Calculated properties

With vdW-DF-cx, we obtain for rhombohedral perovskite LaAlO3 (under biaxial strain of -4.5% in the (0001) plane) an energy relative to the unstrained cell of 67.44 meV/atom and a mean in-plane stress, positive in tension of -23.96 GPa.

With DFT (r2SCAN), we obtain for SiGe3C4 [P-43m, No. 215] a bulk modulus of 198 GPa.

With DFT (PBEsol), we obtain for TiAg [P-3m1, No. 164] ((4,4) superlattice) a density of states within about 0.4 eV of the Fermi level of 0.858 states/eV per atom.

Calculations on Ba2MgIn3 [Cm, No. 8] with MACE-MPA-0 (machine-learned potential) yield a lowest optical phonon at the zone centre (negative if imaginary) of 54.01 cm⁻¹.